First-principles data

crystal; symmetry; case; functional; remark; ν_res for phonon scattering [THz]
4H-silicon carbide; P63mc, No. 186; Cu dopant on a C site, neutral defect at the carbon k site in 4H, 3 unpaired spins; PBEsol (partly with r2SCAN force constants) + T-matrix; "not checked against measurements; leaves out scattering by the defect's spin or reorientation; from a small supercell, whose images affect the defect strongly"; 3.8
diamond (carbon); -; substitutional Sb, defect charge of +1; PBEsol (partly with r2SCAN force constants) + T-matrix; "not checked against measurements; from a small supercell, whose images affect the defect strongly"; 6.4
AlN (aluminum nitride); -; In dopant on an Al site, charge-neutral; r2SCAN + T-matrix; not checked against measurements; 3.9